Calculated properties

r²SCAN-L predicts that AlIrO4 (Cmmm, No. 65) has an electronic density of states near the Fermi level (within about 0.2 eV) of 0.418 states/eV per atom.

MACE-MPA-0 (machine-learned potential) gives Ga2In3P2As3 (Cm, No. 8) a cell volume per atom of 26 Å3/atom.

vdW-DF3-opt2 predicts that a Mg_Al center in AlTi3C (Pm-3m, No. 221) (substitution level 1/8) (remark: doubtful: it includes the strain energy of another functional's geometry) has a substitutional energy of 1.2 eV.

HSE06 hybrid DFT gives RhRu (P-3m1, No. 164) an electronic density of states near the Fermi level (within about 0.2 eV) of 0.804 states/eV per atom and a Fermi velocity averaged over the Fermi surface of 5.767 10⁵ m/s.

MACE-MPA-0 (machine-learned potential) predicts that L10 RhV has a formation energy of -0.4 eV atom⁻¹.

HSE06 hybrid DFT gives the (11-20) surface of MgPbSe2 (R3m) (8.0 Å film) an average nearest-neighbor distance of 2.679 Å, a film thickness (nucleus to nucleus) of 7.619 Å and a separation of the closest pair of atoms of 2.537 Å.

r²SCAN+rVV10 gives a Ni_Ti^{0} center (next to 4 Co, 2 Ni and 5 Si) in NiCoTi2Si2 (Pmc2_1, No. 26) (24-atom host supercell) (remark: doubtful: the average over energy may be far from the value at the Fermi level itself, and can even change the other way) an electronic density of states near the Fermi level (within about 0.4 eV) of 0.715 states/eV per atom.

GGA-PBEsol predicts that a neutral Fe vacancy in FeCoGa2 (P4/mmm) (32-atom cell, from the pure elements) has a formation enthalpy of 0.4 eV.

GGA-PBEsol gives a V_C^{0} center (next to 2 Hf and 4 Ti) in Ti3HfC2 (P-3m1, No. 164) (36-atom supercell, referenced to the pure elements) a formation enthalpy of 2.5 eV.

r2SCAN meta-GGA predicts that Ag4AuPd (C2/m, No. 12) has an electronic density of states near the Fermi level (within about 0.2 eV) of 0.251 states/eV per atom.

r2SCAN meta-GGA gives a P_O center in Cu2OCl2 (Fddd, No. 70) (substitution level 1/6) an electronic density of states near the Fermi level (within about 0.4 eV) of 0.551 states/eV per atom.

DFT-LDA gives Ca2HgI4 (R-3m) a computed minimum direct energy gap of 3.243 eV.